Within AM05, neutral Ga on the Ru site in MgSc₄RuGa₂ (R-3m) (32-atom simulation cell) is found to have a density of states within about 0.4 eV of the Fermi level of 0.465 states/eV per atom.
Within r²SCAN+D3(BJ), ordered Zr₀.₅Ti₀.₅I₂.₅Br₀.₅ (Cm) (remark: doubtful: the k-mesh, or the interpolation on it, may be too coarse) is found to have a net magnetic moment of 0.10 μB per atom.
Bi substituting for Ta in TaVN (P3m1) (1 in 9) was studied in r2SCAN, where its density of states within about 0.4 eV of the Fermi level equals 0.620 states/eV per atom.
A neutral Pd vacancy in PdAu₃Ag₅Sn₃ (P3m1) (48-site supercell, all Δμ = 0 relative to the elemental phases) was studied in SevenNet-l3i5 (machine-learned potential), where its formation energy equals 0.81 eV.
Within HSE06, the (010) surface of Sr₃SiCl₂ (Immm) (13.2 Å thick layer) is found to have an ionization potential of 2.01 eV.
TiRu₅Si₄ (P4/mmm) was studied in PBEsol, where its formation energy equals -0.73 eV per atom.
A neutral O vacancy (site 1 of 3) in BaGeAs₂O₈ (C2/m) (36-atom simulation cell) was studied in HSE06, where its calculated widest gap near the Fermi level equals 3.882 eV and its calculated gap between filled and empty levels equals 3.882 eV.
Within vdW-DF-cx, a nanosheet of VSe₂H is found to have an ionization potential of 5.96 eV.
Within PBEsol, Se substituting for P (5-fold site) in Rb3KZnP2 (R3m) (25% Se) is found to have a calculated widest gap near the Fermi level of 0.286 eV and a calculated gap between filled and empty levels of 0.000 eV.
In substituting for V in CV2 (P-3m1) (1 in 18) was studied in r²SCAN+SOC (remark: doubtful: it includes the strain energy of another functional's geometry), where its substitution energy equals 3.30 eV.
Pd at the Ru position in LaRu₂Ga₂ (I4/mmm) (substituted fraction x = 1/10) was studied in r2SCAN, where its density of states within about 0.4 eV of the Fermi level equals 0.623 states/eV per atom.
Within PBEsol, the (101) surface of Mg₅Y (P4/mmm) (10.0 Å thick layer) is found to have a density of states within about 0.2 eV of the Fermi level of 0.831 states/eV per atom.